We ran ωB97M-V/SMD//B3LYP-D4 on the transition state in the aqueous cleavage of the Si-N bond of SiH-NH at a corner of the cage Si4(NH)6, whose other corners bear H (a cluster model of silicon nitride) by H3PO4 (3 further explicit waters, etchant at 1 mol/L, direct path with no adduct; at this point: Si-O forms, Si-N breaks and 3 H transfers) and found that its Wiberg bond index (WBI) for the Si-N bond to the departing group is 0.37, its charge of the central Si in Knizia's intrinsic atomic orbital scheme is 1.47 e, its IAO partial charge of the leaving nitrogen atom is -0.96 e and its Wiberg bond index of the forming Si–O bond is 0.42.
We ran DFT (LDA) on perovskite SrTiO3 with 4 La for Sr and 4 Al for Ti in 8 formula units (one quasi-random cell, stress-free, space group Cc, pseudocubic axes a ≤ b ≤ c, single domain at 0 K and fixed strain) (remark: the same calculation in r2SCAN+rVV10 missed its lab check; omits the quantum motion that keeps real SrTiO3 non-polar) and found that its lowest principal static dielectric constant is 36.7, its middle eigenvalue of the static dielectric tensor is 38.6 and its largest principal zero-frequency dielectric constant is 47.5.
When an O atom (bonded to 1 In and 3 Zn; 3.25 Å from the defect) at interstitial H (charge +1; as a hydroxyl; nearest metals Zn at 2.5 Å, Zn at 2.5 Å, In at 2.8 Å, In at 2.9 Å and In at 3.1 Å) in amorphous In-Zn oxide (In:Zn = 1:1) is calculated with LAK on r²SCAN geometries (remark: such values missed their lab check; a learned potential made the glass), the C_Q(¹⁷O) is -1.86 MHz.
When Mg on Si's site in beta-Si3N4 [P63/m] is calculated with DFT-HSE06, the shortest Mg–N separation, defect charge 0 is 1.91 Å, the off-centre displacement of the Mg atom at charge 0 is 0.11 Å, the shortest Mg–N separation, defect charge -1 is 1.92 Å and the off-centre displacement of the Mg atom at charge -1 is 0.10 Å.